Simulation summary

- O vacancy with added F near the interface of amorphous HfO2 on monolayer MoS2, distance from interface 1 into the amorphous HfO2: 1.1 Å: r2SCAN+rVV10 (remark: one site in one model; shallow levels aren't counted) stable charge across the gap of monolayer MoS2 1 e
- O dangling bond (backed by one Al) with F in place of the O near the interface of amorphous Al2O3 on monolayer MoS2, distance from interface 2 into the amorphous Al2O3: 0.3 Å: HISS (remark: one site in one model; shallow levels aren't counted) stable charge across the gap of monolayer MoS2 0.00 e